DFT results

[r2SCAN+rVV10] SiO2 (amorphous, dried, strained and exposed Si, free OH: 1.4/nm²), C atom (bonded to 2 H, O and C; one of 4 alike) of intact adsorbed Si(OEt)4, surface coverage 0.69 nm⁻² (remark: one small patch, and a learned potential made the glass; the surface is metastable, as it has a lower form; at best metastable, as a reacted form is lower): C-H bond distance = 1.09 Å, C-O bond distance = 1.46 Å, C-C bond distance = 1.51 Å, perpendicular height above the outermost heavy atom of the adsorbate-free substrate = -0.7 Å